* ordered YIn$_{0.5}$Ga$_{0.5}$O$_{3}$ in P$\bar{6}$m2, pressure: 4 GPa: DFT-PBEsol unit-cell parameter a 3.562 Å, lattice parameter c 11.70 Å, mass per unit volume 5.919 g/cm3, mean NN distance 2.043 Å, shortest In–neighbor distance in the first coordination shell 2.057 Å, d$_{max}$ from In to its first coordination shell 2.103 Å
* CdZnIn4O8 in F-43m: DFT-PBEsol unit-cell parameter a 9.050 Å, mass per unit volume 6.856 g/cm3, mean NN distance 2.122 Å, shortest Zn–neighbor distance in the first coordination shell 2.059 Å, d$_{max}$ from Zn to its first coordination shell 2.059 Å
* ZrTiGe2 in Pmmn: DFT-PBEsol unit-cell parameter a 3.785 Å, b-axis lattice constant 7.460 Å, lattice parameter c 4.871 Å, mass per unit volume 6.867 g/cm3, mean NN distance 2.644 Å
* ScZrGa$_{2}$ in Pmmm, biaxial ε$_{∥}$ = -2%, (001) plane: DFT-PBEsol unit-cell parameter a 2.983 Å, b-axis lattice constant 3.847 Å, lattice parameter c 6.198 Å, mass per unit volume 6.435 g/cm3, mean NN distance 2.879 Å, shortest Sc–neighbor distance in the first coordination shell 2.873 Å